DFT results

With DFT-r2SCAN, we obtain for monoclinic (P21/c) HfO2 with La on 3.12% and Y on 3.12% of cation sites and compensating vacancies on 1.56% of O sites (stress-free, one quasi-random Hf30LaYO63 cell) (remark: not checked against measurements) an energy relative to the polar orthorhombic Pca2_1 phase of -41.7 meV per formula unit.
Calculations on an interstitial P atom (P_i) in BiSbTe3 [P2/m, monoclinic] (an ordered alloy, with the pure elements as reservoirs) with r2SCAN+rVV10 with HSE06 band edges (remark: an unsure finite-size correction; a lower state may be missing; not checked against measurements) yield a defect formation energy at mid-gap of 1.95 eV and a stable charge state q at midgap EF of -1 e.
With DFT-HSE06, we obtain for the Ta–Zr complex (Ta_Hf–Zr_Hf) in HfO2 [Pca2_1, orthorhombic] (charge 0, spin 1/2, about C1 symmetry, nucleus: Hf with 7 O at 2.04 to 2.25 Å, 3.52 Å from the atom with the most spin) (remark: hardly checked against measurements for such a metal; the electron may be partly the host's own; the isotropic part lacks core polarization) a smallest-magnitude principal value of the ¹⁷⁷Hf hyperfine tensor of 9.65 MHz, an intermediate-magnitude principal value of the ¹⁷⁷Hf hyperfine tensor of 10.3 MHz and a ¹⁷⁷Hf HFC principal value Aii (greatest in magnitude) of 10.8 MHz.
Calculations on the removal of one surface atom as NH3(g) on rearranged bare β-Si3N4(0001) after HF adsorption to a coverage of 4.7 nm⁻² (1.50 nm² cell) with rev-vdW-DF2//r2SCAN+rVV10 (remark: not checked against measurements; a rebuilt layer, which a real surface needn't reach; an upper bound) yield a ΔE_rem (minimum over sites found, any ligands supplied by the surface) of 5.45 eV.
Calculations on an O-vacancy complex with 2 N in place of 2 neighboring O, near the interface between amorphous La2O3 and the amorphous SiO2 beneath it (1.8 Å into the amorphous La2O3 from interface 1) with TASK (remark: one site in one model; a metastable level in HSE06; involves a charge at which two N have bonded as N2 or its anion; the defect moves or rebonds away from this site; includes a wider rearrangement of the stack; the same calculation in HSE06 missed its lab check) yield an ε(+1/0) − E_VBM, a-La2O3 of 1.14 eV.
Calculations on an In atom (bonded to 5 O; to 6 O without the defect; 2.40 Å from the defect) at an O vacancy holding one H (charge +1; as H on metal; the missing O was bonded to 2 In and 1 Ga; nearest metals Ga at 1.9 Å, In at 2.1 Å, In at 2.4 Å, Ga at 3.0 Å and In at 3.1 Å) in a-InGaO (In:Ga = 2:1) with LAK on r2SCAN geometries (remark: such values missed their lab check, which had only other elements; a learned potential made the glass) yield a ¹¹⁵In NQCC (C_Q) of -208 MHz.
Calculations on substitutional N on an O site with added H near the amorphous SiO2/amorphous InGaZnO4 interface (6.5 Å into the amorphous InGaZnO4 from interface 1) with TASK (remark: one site in one model; one charge is only metastable; the glass itself may hold the carrier; the same calculation in HSE06 missed its lab check) yield an ε(+1/0) − E_VBM, a-InGaZnO4 of -0.01 eV.
With RPBE ΔSCF on r2SCAN+rVV10 geometries, we obtain for a C atom (bonded to 3 H and C; one of 4 alike) of intact adsorbed SiH3(NiPr2) on uncovered (110) face of tungsten (coverage 0.88 per nm²) (remark: its lab check passed, but had no case like this; partly dissociated, with a bond stretched by over 18%; at best metastable, as a reacted form is lower; the hole is probably overscreened in this small cell) a C 1s binding energy (referenced to the Fermi level, calibrated to one measured line) of 285.13 eV.